Simulation summary

Task: estimate the MACE-MPA-0 (machine-learned potential) result for a neutral O vacancy (site 1 of 8) in CaLa3Ti4O12 in Pm (40-atom cell, from the pure elements).
Answer: defect formation energy 6.29 eV

Q: What does hybrid DFT (HSE06) give for a neutral As-on-Al antisite ($\mathrm{As_{Al}}$) (next to 3 As and 1 Sb) in Al$_6$As$_5$Sb in C222 (24-atom cell, from the pure elements) (remark: doubtful: it includes the strain energy of another functional's geometry)?
A: The defect formation energy is 2.44 eV.

Task: estimate the r²SCAN+SOC result for a neutral W-on-Ge antisite ($\mathrm{W_{Ge}}$) (next to 4 Mo, 5 Si and 1 W) in W$_2$MoGe$_2$Si$_4$ in I4mm (36-atom cell, from the pure elements) (remark: doubtful: it includes the strain energy of another functional's geometry).
Answer: defect formation energy 2.91 eV

Task: estimate the DFT-PBEsol result for a neutral Se-on-Sn antisite (next to 5 S and 1 Se) in a sheet of Sn3S4Se2 (27-atom cell, from the pure elements).
Answer: defect formation energy 1.94 eV

Q: What does PET-OMat-S+D3(BJ) (machine-learned potential) give for a neutral P-on-Al antisite ($\mathrm{P_{Al}}$) (next to 4 P) in InAl$_3$P$_2$As$_2$ in P3m1 (32-atom cell, from the pure elements)?
A: The defect formation energy is 2.51 eV.

Task: estimate the mBEEF result for a neutral Al-on-Ni antisite (site 2 of 3) in Sr2Ni4AlGe3 in P-4m2 (30-atom cell, from the pure elements) (remark: doubtful: it includes the strain energy of another functional's geometry).
Answer: defect formation energy 0.12 eV

Task: estimate the MACE-MPA-0 (machine-learned potential) result for the neutral O self-interstitial ($\mathrm{O_{i}}$) in iridium mercury oxide (Ir$_2$HgO$_6$) in P$\bar{3}$1m (27-atom cell, from the pure elements).
Answer: defect formation energy 0.84 eV

Q: What does PET-OMat-S (machine-learned potential) give for a neutral vacancy on the Co sublattice ($\mathrm{V_{Co}}$) (site 2 of 2) in intermetallic Co$_2$NiCu in I$\bar{4}$m2 (32-atom cell, from the pure elements)?
A: The defect formation energy is 1.62 eV.

Task: estimate the r²SCAN+SOC result for a neutral vacancy on the Ga sublattice ($\mathrm{V_{Ga}}$) in intermetallic BaSrPd$_2$Ga$_2$ in P$\bar{3}$m1 (24-atom cell, from the pure elements) (remark: doubtful: it includes the strain energy of another functional's geometry).
Answer: defect formation energy 1.15 eV

Task: estimate the AM05 result for a neutral vacancy on the Rh sublattice ($\mathrm{V_{Rh}}$) in intermetallic Mg$_2$RhAu in P4/mmm (32-atom cell, from the pure elements) (remark: doubtful: it includes the strain energy of another functional's geometry).
Answer: defect formation energy 1.32 eV

Q: What does DFT-PBEsol give for a neutral Ir-on-Mg antisite ($\mathrm{Ir_{Mg}}$) in intermetallic Mg$_2$IrCu$_3$ in R$\bar{3}$m (24-atom cell, from the pure elements)?
A: The defect formation energy is 1.44 eV.

Task: estimate the DFT (r2SCAN) result for a neutral Ca-on-Zn antisite ($\mathrm{Ca_{Zn}}$) (site 2 of 2) in intermetallic Ca$_2$Zn$_2$Bi$_3$ in P$\bar{1}$ (28-atom cell, from the pure elements).
Answer: defect formation energy -0.88 eV